Computed values

## alpha-SrSiO3
r2SCAN+rVV10 results
shear modulus: 45 GPa
Young's modulus: 115 GPa

## Ni2Ir5Pt2 [#164]
r2SCAN results
shear modulus: 148 GPa
Young's modulus: 379 GPa

## Li2SrCu2N2 [P4/mbm]
r2SCAN results
shear modulus: 46 GPa
Young's modulus: 117 GPa

## SeO2 [P212121]
r2SCAN+rVV10 results
shear modulus: 18 GPa
Young's modulus: 43 GPa